First-principles data

HSE06+D3(BJ) run on C14H8S6 (P21/c) (remark: doubtful: the cell isn't fully relaxed) finished: lowest optical phonon at the zone centre (negative if imaginary) = 14.65 cm⁻¹
EAM (force field) run on TaCu5 (P-62m) finished: lowest optical phonon at the zone centre (negative if imaginary) = 101.1 cm⁻¹